First-principles data

Cu2NF [P-4m2], neutral N vacancy, 32-atom cell by PBEsol => DOS within ~0.4 eV of E_F 0.377 states/eV per atom
ZrMoN2 [P-6m2], neutral vacancy on the zirconium sublattice (V_{Zr}), 32 atoms per supercell by LDA => DOS within ~0.4 eV of E_F 0.494 states/eV per atom